DFT results

- C28H12F4N4O2S2 in P-1, No. 2, P = 2 GPa: rVV10 (remark: doubtful: the gap is so narrow that the bands may be inverted) hole mass (harmonic mean over directions) 0.943 m_e
- Mo2O2ICl7 in P1: GLLB-SC (remark: doubtful) hole mass (harmonic mean over directions) 3.417 m_e
- In1 O8 P2 Sb1 in C2/m, No. 12: r2SCAN meta-GGA (remark: doubtful) hole mass (harmonic mean over directions) 5.248 m_e
- y-yttrium pyrosilicate: mBJ (remark: doubtful) hole mass (harmonic mean over directions) 5.518 m_e